DFT results

r²SCAN gives the (110) surface of Ba-Ag compound Ba$_3$Ag$_5$ (No. 63) (d$_{slab}$ = 8.9 Å) (remark: doubtful: it includes the strain energy of another functional's geometry) a surface energy of 0.64 J/m2.

r²SCAN gives Nb3S (Pm-3n) a bulk modulus of 172 GPa.

r²SCAN gives the (11-20) surface of FrOsF6 (R-3) (8.1 Å film) an ionization energy of 7.28 eV.

GGA-PBEsol gives the Mn-Cu-Zn compound MnCu$_2$Zn$_6$ (No. 12) (remark: not the ground state; without LO-TO splitting) a highest zone-center phonon frequency of 235 cm-1.

WC gives Fe replacing Pt ($\mathrm{Fe_{Pt}}$) in orthorhombic platinum silicide (1 in every 16 substituted) a density of states within about 0.4 eV of the Fermi level of 0.262 states/eV per atom.

AM05 predicts that neutral antisite P on the In sublattice ($\mathrm{P_{In}}$) (site 2 of 3) in ordered In$_{0.5}$Al$_{0.5}$P$_{0.5}$Sb$_{0.5}$ (No. 25) (calculated in a cell of 24 atoms) has a net spin moment of the cell of 0.000 μB and a largest spin moment on one atom of 0.000 μB.

r²SCAN gives the barium oxide (10$\bar{1}$0) surface (No. 194) (d$_{slab}$ = 15.6 Å) an ionization energy of 2.90 eV. Experiment gives BaO (Fm-3m) an ionisation energy of 5 eV (photoemission threshold).

GGA-PBEsol gives the (110) surface of Y-Au-Al compound Y$_4$AuAl$_3$ (No. 123) (d$_{slab}$ = 5.0 Å) (remark: doubtful) a density of states within about 0.2 eV of the Fermi level of 0.848 states/eV per atom.